r²SCAN+SOC gives TiAl3Co4 (#229) (remark: doubtful: a missing or small moment may come from starting with too little spin, or none) an energy of mixing from TiCo and AlCo in the Pm-3m structure of -0.113 meV/atom.